Simulation summary

r2SCAN predicts that a C_Sr center in Aurivillius-phase SBT [Cmc21, no. 36] has a distance between C and its nearest neighbor O in the +2 charge state of 1.28 Å, an off-center displacement of C (charge state +2) of 1.64 Å, a distance between C and its nearest neighbor O in the 0 charge state of 1.19 Å and an off-center displacement of C (charge state 0) of 0.67 Å.